DFT results

Al(CH2CHCH2)(CH3)/RhAl(110) with mixed Al/Rh termination by rev-vdW-DF2 => nearest-neighbour Al_ads–Rh_surf distance 2.53 Å, minimum Al(ads)-Al(surf) bond distance 2.61 Å, nearest-neighbour C_ads–Al_surf distance 2.36 Å, nearest-neighbour C_ads–Rh_surf distance 2.22 Å, maximum Al–C bond distance in the adsorbate 2.21 Å, longest C–C bond in the adsorbed species 1.50 Å